Simulation summary

DFT-PBEsol run on Nb6AlIn (Pm-3), neutral vacancy on the Al sublattice (V_Al), 32 atoms/cell finished: mean density of states in a window of roughly ±0.4 eV centred on E_F = 1.253 states/eV per atom